Simulation summary

Pb3Si5 (lead silicide) [I-42m, tetragonal] was studied in vdW-DF3-opt2, where its DOS near E_F (about ±0.2 eV) equals 0.054 states/eV per atom.